Q: What does r2SCAN give for a Zn atom (bonded to 4 O; 2.39 Å from the defect) at interstitial H (charge +1; as a hydroxyl; nearest metals Zn at 2.4 Å, Zn at 2.4 Å, Zn at 2.4 Å, In at 2.5 Å and In at 2.7 Å) in amorphous In-Zn mixed oxide with a molar In-to-Zn ratio of 1:3 (remark: not checked against measurements; a learned potential made the glass; without the cell's charged background, about 0.2 eV higher per unit of positive charge; with the core hole its sign may differ)?
A: The initial-state Zn 1s binding-energy shift (relative to its element's mean in the defect-free film) is -0.04 eV and the initial-state Zn 1s binding-energy shift (relative to the same atom without the defect) is 0.13 eV.